Calculated properties

Compound, Symmetry, Theory, Result
Ca3Ir4Si4, No. 121, DFT-r2SCAN, lattice constant a 7.424 Å; lattice constant c 7.417 Å
B4P2AsSb, No. 8, DFT-r2SCAN, lattice constant a 11.18 Å; lattice constant b 3.370 Å; lattice constant c 5.869 Å